DFT results

4H-carborundum in P6₃mc, No. 186, (Vac(C)–F(C)) defect complex, on the hexagonal site of C and the quasi-cubic site of C, net spin 0 μB at charge +1 and 1 μB at charge 0, in a metastable form at charge 0 by HSE06 (remark: it has rearranged away from the named sites; such values missed their lab check) => emission FWHM at 0 K for hole capture in charge state 0 0.40 eV
beta-trisilicon tetranitride, (C(Si)–C(Si)) defect complex, net spin 1 μB at charge +1 and 0 μB at charge 0, in a metastable form at charge +1 by HISS (remark: the pair isn't bound at some charges; such values missed their lab check) => full width at half maximum of the emission band at 0 K for electron capture at charge +1 0.68 eV